Within ωB97M-V//ωB97X-D3(BJ), gaseous [MgBr2]2 (name: magnesium dibromide dimer) is found to have a Mg(3s) character of the attached electron's orbital in the anion's rearranged structure of 65 %, a Br(4p) character of the attached electron's orbital in the anion's rearranged structure of 15 %, a contribution from outside the free atoms' occupied shells to the added electron's orbital in the rearranged anion of 17 % and an RMS radius of the excess-electron orbital in the rearranged anion of 2.2 Å.